DFT results

Within r²SCAN ΔSCF on r²SCAN+rVV10 geometries, a surface O atom (bonded to H and Al, and to Hf of the adsorbate; donating an H bond to O; 0.1 Å above the adsorbate-free surface's top heavy atom) beside intact adsorbed Hf(NMe2)4 on AlN(0001) with three OH and one H2O per four outermost Al atoms, one on each (adsorbed at an areal density of 1.00/nm²) (remark: its lab check passed, but had no case like this; the slab has an unscreened polarization field; the surface is metastable, as it has a lower form; the slab's own field lowers the top's lines by roughly 0.55 eV against the substrate's; at best metastable, as a reacted form is lower) is found to have a binding energy E_b of the oxygen 1s level with respect to the vacuum level of the surface without adsorbates (calibrated to one measured line) of 536.15 eV.